CuMoTi2 (space group P4/mmm) | DFT (LDA) | DOS within ~0.2 eV of EF: 0.980 states/eV per atom | ⟨vF⟩: 3.208 10⁵ m/s
Pd2NiAu (space group R-3m) | DFT-HSE06 | theoretical band gap: 0.00 eV
alpha-SiZr (space group Pnma), (110) surface, 9.9 Å thick layer | HSE03 | work function: 3.96 eV
La3RhAl3Sn2 (space group P-62m), (10-10) surface, 19.3 Å film | optPBE-vdW | work function: 3.24 eV
Ru3Sc2Si3Ti (space group Amm2), (010) surface, 5.8 Å thick layer | vdW-DF3-opt2 | theoretical band gap: 0.00 eV
AsSSbSe2 (space group Cm) | rMS-RPBEl | hole effective mass (harmonic mean over directions): 0.453 m₀ | median energy of optical transitions: 2.568 eV
Hf3PAs (space group Cmcm) | MS0 (remark: doubtful: it includes the strain energy of another functional's geometry) | heat of formation: -0.80 eV atom⁻¹
Bi4Pt2Rh (space group C2/m) | PET-MAD-S 1.6 (machine-learned potential) | bulk modulus K: 76 GPa
H6KRhSr (space group F-43m), (110) surface, 8.1 Å thick layer | rev-vdW-DF2 | IP: 5.05 eV
Ba5Ca4Sr4 (space group P-1), substitutional Y impurity at the Sr site (Y_Sr), on 1 of 8 sublattice sites | DFT-PBEsol | ΔE_sub: 0.69 eV
Fe2Hf3Si4 (space group C2/m), (010) surface, 3.9 Å thick layer | DFT-r2SCAN (remark: doubtful: the reference from which the result counts may be unsound) | surface formation energy: 1.92 J/m2
CuHfPd2 (space group Pmmn), substitutional Zr impurity at the Hf site (Zr_Hf), on 1 of 8 sublattice sites | DFT-PBEsol | DOS within ~0.4 eV of EF: 0.410 states/eV per atom
Cd5Zn3S3Se5 (space group P3m1) | PET-MAD-S 1.6 (machine-learned potential) | heat of formation: -0.78 eV atom⁻¹
HfNbSe3Te (space group Pm) | rVV10 | atomic volume: 25.4 Å³/atom
Fe2GaNi inverse Heusler alloy, neutral Ga antisite on the Ni site (Ga_Ni), 32-atom host supercell | DFT (LDA) | DOS within ~0.4 eV of EF: 0.758 states/eV per atom | near-EF spin polarization: -30.73 % | net spin magnetic moment per cell: 36.71 μB | largest local spin magnetic moment μ_spin: 2.518 μB
GaNiY (space group Pnma), (010) surface, 4.2 Å thick layer | DFT-r2SCAN | theoretical band gap: 0.00 eV
CaCuBi (space group P4/nmm), (100) surface, 11.3 Å film | DFT-PBEsol | DOS within ~0.2 eV of EF: 0.187 states/eV per atom
HfNbCN (space group P4mm) | vdW-DF3-opt2 | DOS within ~0.4 eV of EF: 0.352 states/eV per atom
AlCl6Cs2Li (space group Fm-3m), substitutional Cd impurity at the Al site (Cd_Al), on 1 of 4 sublattice sites | PET-OMat-S (machine-learned potential) | ΔE_sub: 2.24 eV
In2Pt (space group Fm-3m) | DFT-r2SCAN | heat of formation: -0.61 eV atom⁻¹
D019 Ti3Sn (space group P63/mmc), (10-10) surface, 5.1 Å film | rev-vdW-DF2 | DOS within ~0.2 eV of EF: 2.034 states/eV per atom
Al4IrNi2Rh (space group R-3m), (11-20) surface, 4.2 Å thick layer | r2SCAN+rVV10 | work function: 4.91 eV
Au2InSn (space group Pmmn), (100) surface, 8.5 Å thick layer | DFT-HSE06 | theoretical band gap: 0.00 eV
Mg2S3Te2Zn3 (space group R3m), (11-20) surface, 6.1 Å thick layer | WC | IP: 5.53 eV
černýite (CdCu2S4Sn) | r2SCAN0 | theoretical HOMO-LUMO gap: 1.913 eV
La3MoO6 (space group R-3), neutral Cu at an interstitial site (Cu_i), 40-site supercell, all Δμ = 0 relative to the elemental phases | r2SCAN+D3(BJ) (remark: not the ground state; doubtful: it includes the strain energy of another functional's geometry) | formation enthalpy: 3.46 eV
CdAt2 (space group R-3m), sheet, 4 layers | rVV10 | IP: 5.84 eV
AuNbSe2 (space group P63/mmc) | PET-OMAD-S (machine-learned potential) | elastic modulus C44: 16.53 GPa | Hill-averaged Poisson ratio: 0.346 | longitudinal wave velocity of the polycrystalline aggregate: 3.838 km s⁻¹ | transverse sound velocity vt of the polycrystalline aggregate: 1.861 km s⁻¹ | elastic Debye temperature θD: 227.3 K
NbPd6Zn (space group P4/mmm), neutral Pd vacancy (V_Pd) (next to 2 Nb, 8 Pd and 2 Zn), 32-atom host supercell | r2SCAN-L | DOS within ~0.4 eV of EF: 0.457 states/eV per atom
Ge4Ni (space group P4/nbm), (001) surface, 10.4 Å thick layer | DFT-PBEsol | surface formation energy: 0.61 J/m2
C5Ti3WZr (space group R3m), substitutional Nb impurity at the Zr site (Nb_Zr), on 1 of 4 sublattice sites | DFT-r2SCAN | DOS within ~0.4 eV of EF: 0.260 states/eV per atom
CuAuSn (space group F-43m), (110) surface, 4.3 Å film | r2SCAN+SOC | work function: 4.38 eV